Calculated properties

## Ba2SiSe5 (space group Cm)
PBEsol results
calculated widest gap near the Fermi level: 0.903 eV
calculated gap between filled and empty levels: 0.903 eV

## Au8CuGe2 (space group C2/m)
PBEsol results
calculated band gap: 0.00 eV

## Mn3Fe8Si5 (space group Pm-3m)
PBEsol+DMFT results
largest lasting moment of a d shell in the paramagnet: 2.739 μB
largest instantaneous moment of a d shell: 3.065 μB

## NaPrS2 (space group R-3m)
r2SCAN+rVV10 results
density of states within about 0.2 eV of the Fermi level: 2.063 states/eV per atom
mean Fermi velocity: 0.453 10⁵ m/s
spin polarisation near the Fermi level: 100 %
largest spin moment on one atom: 1.892 μB

## Ga7AlAs8 (space group R3), indium-on-gallium substitution (site 3 of 3), 1 in 14
AM05 results
calculated gap between filled and empty levels: 0.020 eV

## MgPtAs (space group F-43m), (110) surface plane, 12.8 Å film
HSE06 results
density of states within about 0.2 eV of the Fermi level: 0.355 states/eV per atom

## ScPdSi (space group Pnma), (001) surface plane, 3.7 Å film
SevenNet-l3i5 (machine-learned potential) results
surface energy: 1.53 J/m²

## Hf4Zr2C3O2 (space group C2)
PBEsol results
transverse speed of sound in a polycrystal: 3.340 km/s
elastic Debye temperature: 468.3 K